crystal & case & theory & remark & log10 θ_mol,eq (fractional, non-reactive) at 250 °C \\
\hline
clean TiN(100) surface & bis(ethylcyclopentadienyl)ruthenium adsorbed on a full inhibitor layer of 1,2-ethanedithiol (bound by ethanedithiol → C2H5S2* + ½ H2; 3.4 per nm²), 1.78 nm² surface unit cell, gas-phase pressure of 10 Pa & transition-state theory on optB88-vdW//r²SCAN+rVV10 & not checked against measurements; the reference layer relaxed to a lower form; with estimated vibrations & -5.0 \\